First-principles data

Q: What does r2SCAN+SOC give for V3Cu4 (P6/mmm)?
A: The average volume per atom is 12.6 Å^3/atom.

Task: estimate the PBEsol result for BaPb2Br5Cl (Cm, No. 8).
Answer: lowest q = 0 optical phonon frequency ν_opt (minus sign if imaginary) 29.97 cm^-1, ⟨ε∞⟩ 4.293 and polarization-averaged long-wavelength refractive index 2.072